PET-OMat-S (machine-learned potential) predicts that hexagonal Co3Ir (P-6m2, no. 187) has a formation energy of 0.04 eV per atom.
GGA-PBEsol predicts that trigonal Sn3Ag5Au4 (P3m1, no. 156) (under biaxial strain of +1.2% in the (0001) plane) has a volume of 18.8 Å³ per atom.